1. a-InGaZnO₄ cooled at a rate of 3 × 10¹² K/s, O atom (neighbours Ga at 1.85 Å (which has 4 O), In at 2.06 Å (5 O), In at 2.26 Å (5 O); 3.21 Å from the defect) at an O vacancy (charge 0; the missing O was bonded to 3 In and 1 Zn; nearest metals Zn at 1.7 Å, In at 1.8 Å, In at 2.6 Å, In at 3.1 Å and In at 3.3 Å): r2SCAN meta-GGA (remark: not checked against measurements; a learned potential made the glass; with the core hole its sign may differ) initial-state O 1s binding-energy shift (relative to its element's mean in the defect-free film) -0.06 eV, initial-state O 1s binding-energy shift (relative to the same atom without the defect) -0.26 eV